## HF adsorbed on bare Nb(110), coverage 0.81 per nm², intact
vdW-DF2 results
remark: at best metastable, as a reacted form is lower in r2SCAN+rVV10
min. d(F–Nb), adsorbate F to surface Nb: 2.60 angstrom